DFT results

Calculations on an ultrathin sheet of Mo5Se9Te (Cm) (1 layer) with r²SCAN+D3(BJ) yield an average nearest-neighbor distance of 2.538 Å, a geometric thickness (center to center of the outermost atoms) of 3.634 Å, an a-axis length of 3.328 Å and a b of 28.78 Å. Calculations on the (110) surface of Y5RuCu4 (P4/mmm) (4.8 Å film) with r2SCAN yield an average nearest-neighbor distance of 2.723 Å, a slab thickness d between the centres of the outermost atoms of 2.596 Å and a minimum nearest-neighbour distance of 2.719 Å. With r2SCAN, we obtain for the (110) surface of intermetallic CoPt2Pd2 (I4/mmm) (7.6 Å film) an average nearest-neighbor distance of 2.636 Å, a slab thickness d between the centres of the outermost atoms of 5.880 Å and a minimum nearest-neighbour distance of 2.558 Å. With r2SCAN, we obtain for the (110) surface of Ni4Si (nickel silicide) (I4/m) (15.3 Å film) an average nearest-neighbor distance of 2.380 Å, a slab thickness d between the centres of the outermost atoms of 14.22 Å and a minimum nearest-neighbour distance of 2.324 Å. Calculations on the (11-20) surface of intermetallic Ir3Co4 (R-3m) (6.6 Å film) with r2SCAN yield an average nearest-neighbor distance of 2.419 Å, a slab thickness d between the centres of the outermost atoms of 5.147 Å and a minimum nearest-neighbour distance of 2.333 Å. Calculations on a (001) thin film of intermetallic Mg4PdBi (about 10 Å thick (on the ordered crystal's own axes), with Cd for the outermost Mg) with PBEsol yield an average nearest-neighbor distance of 2.706 Å, a geometric thickness (center to center of the outermost atoms) of 8.454 Å and a separation between a replacement atom and the closest atom in the rest of the thin film of 2.776 Å. With r2SCAN, we obtain for the (110) surface of intermetallic HfTiTaPd (P4mm) (4.6 Å film) an average nearest-neighbor distance of 2.620 Å, a slab thickness d between the centres of the outermost atoms of 2.458 Å and a minimum nearest-neighbour distance of 2.576 Å. With r2SCAN, we obtain for the (11-20) surface of intermetallic NiAgCu2Al6 (P3m1) (4.1 Å film) an average nearest-neighbor distance of 2.471 Å, a slab thickness d between the centres of the outermost atoms of 2.602 Å and a minimum nearest-neighbour distance of 2.396 Å. Calculations on the (001) surface of Nb2WMo8 (C2/m) (13.6 Å film) with r2SCAN yield an average nearest-neighbor distance of 2.657 Å, a slab thickness d between the centres of the outermost atoms of 12.60 Å and a minimum nearest-neighbour distance of 2.504 Å. Calculations on the (001) surface of ZrCoGe (Pnma) (7.1 Å film) with r2SCAN yield an average nearest-neighbor distance of 2.472 Å, a slab thickness d between the centres of the outermost atoms of 5.899 Å and a minimum nearest-neighbour distance of 2.300 Å. Calculations on the (010) surface of intermetallic Ba2IrPdIn4 (Amm2) (11.3 Å film) with r2SCAN yield an average nearest-neighbor distance of 2.844 Å, a slab thickness d between the centres of the outermost atoms of 9.259 Å and a minimum nearest-neighbour distance of 2.694 Å. Calculations on a sheet of ScInTe3 (Cmc21) (1 layer) with r²SCAN+rVV10 yield an average nearest-neighbor distance of 2.805 Å, a geometric thickness (center to center of the outermost atoms) of 8.334 Å, an a-axis length of 4.274 Å and a b of 7.079 Å. Calculations on a (110) thin film of Pd3In2Sb (palladium indium antimonide) (about 12 Å thick (on the ordered crystal's own axes), with Ga for the outermost In) with PBEsol yield an average nearest-neighbor distance of 2.599 Å, a geometric thickness (center to center of the outermost atoms) of 10.22 Å and a separation between a replacement atom and the closest atom in the rest of the thin film of 2.477 Å. Calculations on the (001) surface of Zr2CrN3 (Immm) (9.3 Å film) with r2SCAN yield an average nearest-neighbor distance of 2.152 Å, a slab thickness d between the centres of the outermost atoms of 7.783 Å and a minimum nearest-neighbour distance of 2.043 Å. Calculations on the (100) surface of intermetallic BaMg2AgGa (I4mm) (4.7 Å film) with PBEsol yield an average nearest-neighbor distance of 2.744 Å, a slab thickness d between the centres of the outermost atoms of 2.810 Å and a minimum nearest-neighbour distance of 2.512 Å. With r2SCAN, we obtain for the (001) surface of Sc4BBi2 (I4/mmm) (7.5 Å film) an average nearest-neighbor distance of 2.551 Å, a slab thickness d between the centres of the outermost atoms of 4.549 Å and a minimum nearest-neighbour distance of 2.260 Å. Calculations on the (110) surface of intermetallic Pd8AgGa2 (C2/m) (7.6 Å film) with r2SCAN yield an average nearest-neighbor distance of 2.534 Å, a slab thickness d between the centres of the outermost atoms of 7.250 Å and a minimum nearest-neighbour distance of 2.465 Å. Calculations on the (100) surface of CCsNSe (Pnma) (4.0 Å film) with HSE06 yield an average nearest-neighbor distance of 1.807 Å, a slab thickness d between the centres of the outermost atoms of 3.921 Å and a minimum nearest-neighbour distance of 1.173 Å. Calculations on the (110) surface of Fe2AlSi (iron aluminum silicide) (P4/mmm) (11.8 Å film) with r2SCAN yield an average nearest-neighbor distance of 2.359 Å, a slab thickness d between the centres of the outermost atoms of 10.05 Å and a minimum nearest-neighbour distance of 2.274 Å. With r2SCAN, we obtain for the (010) surface of BrLiO2Po (P2_1/m) (8.2 Å film) an average nearest-neighbor distance of 2.083 Å, a slab thickness d between the centres of the outermost atoms of 6.333 Å and a minimum nearest-neighbour distance of 1.887 Å. With r2SCAN, we obtain for the (101) surface of AlNNiO (P4/nmm) (12.5 Å film) an average nearest-neighbor distance of 1.864 Å, a slab thickness d between the centres of the outermost atoms of 10.57 Å and a minimum nearest-neighbour distance of 1.832 Å. Calculations on the (110) surface of zinc-blende CdSe (F-43m) (6.5 Å film) with r2SCAN yield an average nearest-neighbor distance of 2.608 Å, a slab thickness d between the centres of the outermost atoms of 4.662 Å and a minimum nearest-neighbour distance of 2.589 Å. Calculations on the (110) surface of intermetallic MgLa2Zn (P4/mmm) (10.7 Å film) with r2SCAN yield an average nearest-neighbor distance of 3.201 Å, a slab thickness d between the centres of the outermost atoms of 8.279 Å and a minimum nearest-neighbour distance of 3.081 Å. Calculations on a (100) film of MoRu2Ni (about 8 Å thick ({11-20} on the underlying hexagonal axes), with Pt for the outermost Ni) with PBEsol yield an average nearest-neighbor distance of 2.551 Å, a geometric thickness (center to center of the outermost atoms) of 6.917 Å and a separation between a replacement atom and the closest atom in the rest of the thin film of 2.580 Å. Calculations on the (010) surface of intermetallic Nb5Ni (Cmmm) (13.2 Å film) with r2SCAN yield an average nearest-neighbor distance of 2.684 Å, a slab thickness d between the centres of the outermost atoms of 11.06 Å and a minimum nearest-neighbour distance of 2.587 Å. Calculations on the (11-20) surface of AlNSiTi (P6_3mc) (4.2 Å film) with r2SCAN (remark: doubtful: the cells may differ in a second way, such as a distortion that only some of them made, so their differences needn't come from the stated change) yield an average nearest-neighbor distance of 2.057 Å and a minimum nearest-neighbour distance of 1.766 Å. Calculations on the (110) surface of intermetallic Ti3Fe4Ga (P4/mmm) (6.2 Å film) with PBEsol yield an average nearest-neighbor distance of 2.454 Å, a slab thickness d between the centres of the outermost atoms of 4.726 Å and a minimum nearest-neighbour distance of 2.373 Å. Calculations on the (110) surface of AgAt (silver astatide) (F-43m) (9.4 Å film) with r2SCAN yield an average nearest-neighbor distance of 2.879 Å, a slab thickness d between the centres of the outermost atoms of 7.505 Å and a minimum nearest-neighbour distance of 2.871 Å. With PBEsol, we obtain for the (001) surface of AuAsTe (C2/m) (11.8 Å film) an average nearest-neighbor distance of 2.532 Å, a slab thickness d between the centres of the outermost atoms of 10.53 Å and a minimum nearest-neighbour distance of 2.447 Å. Calculations on the (110) surface of Mg4Rh5Ge (magnesium rhodium germanide) (P4/mmm) (8.6 Å film) with r2SCAN yield an average nearest-neighbor distance of 2.595 Å, a slab thickness d between the centres of the outermost atoms of 6.734 Å and a minimum nearest-neighbour distance of 2.445 Å. Calculations on the (11-20) surface of NSbTi2 (P6_3/mmc) (8.0 Å film) with r2SCAN yield an average nearest-neighbor distance of 2.224 Å, a slab thickness d between the centres of the outermost atoms of 7.338 Å and a minimum nearest-neighbour distance of 1.985 Å. Calculations on the (110) surface of Ba2HoTaO6 (barium holmium tantalate) (Fm-3m) (11.9 Å film) with PBEsol yield an average nearest-neighbor distance of 2.142 Å, a slab thickness d between the centres of the outermost atoms of 11.24 Å and a minimum nearest-neighbour distance of 1.852 Å.